Computed values

1. Y4PtGe8 [Pmm2]: r²SCAN N(E_F) including spin-orbit coupling 0.33 per eV per atom
2. Ca2RuAuN [P4/mmm]: r²SCAN Fermi-level density of states 0.36 per eV per atom
3. NaAg2PtBr8 [P2/m]: r²SCAN+rVV10 bandwidth of hyperbolic dispersion 0.36 eV, ⟨ε_2^inter⟩ (800–2500 nm) 2.0
4. CrSbSe [P213]: r²SCAN NN Cr–Se separation 2.60 Å, NN Sb–Se separation 2.64 Å